crystal; symmetry; functional; remark; magnetic moment [Bohr magnetons per atom]
CaO3Zn2; R3m; r²SCAN; -; 0.00
BaCl6Ni2; Pnma; r2SCAN+U; -; 0.00
CuO3Ti; P1; r2SCAN+U; -; 0.00
O5V2Zr; Cmcm; HSE06; -; 0.00
Lu2O5Zr; C2/c; r²SCAN; -; 0.00
C6Ti; P6/mmm; r²SCAN; -; 0.00
Nb2O5; C2/c; r2SCAN+rVV10; -; 0.00
Sr3Nb2As4; P21/c; r²SCAN; -; 0.00
AcBi2Na3S2Se4; C2/m; r²SCAN; -; 0.00
L10 MnIr; P4/mmm; r²SCAN; -; 0.00
Mg3AsP; P3m1; r2SCAN+rVV10; -; 0.00
Mn4Sn; I4/m; r²SCAN; -; 0.00
BaNb5O8; P4/m; r²SCAN; -; 0.00
PtTe3V2; P3m1; r2SCAN+rVV10; the magnetic order is undecided; 0.35
Na2O4SnZn; I-42m; r²SCAN; -; 0.00
MnSe2Zn; I-42d; r²SCAN; -; 0.00
NTiY; Pmmn; r²SCAN; -; 0.00
HgGa6SiAs8; F-43m; r2SCAN+rVV10; -; 0.00
Co3In3Pd2RuSc3; Imm2; r²SCAN; -; 0.00
Ba2Mg3O5; C2/m; r²SCAN; -; 0.00
Bi11CsFe12MoO38; Imm2; r2SCAN+rVV10; -; 0.00
As3BaLa3S; P2/m; r²SCAN; -; 0.00
Fe6P2Si; P-6; r²SCAN; -; 1.28
AgF2MoO4P; P21/m; r2SCAN+rVV10; -; 0.00
GdIrO3; Pnma; r²SCAN; -; 0.00
B11 CuTi; -; r²SCAN; -; 0.00
In2Mo6S18V3; P-1; r²SCAN; -; 0.04
CuInTh2; Fm-3m; r²SCAN; -; 0.00
Fe6MoTi2; R-3m; r²SCAN; -; 1.43
Cl6PtW; P2/m; r2SCAN+rVV10; -; 0.00
Ag3GaO5Si; C2221; r²SCAN; -; 0.00
BiLaO4Zn; Pca21; r2SCAN+rVV10; -; 0.00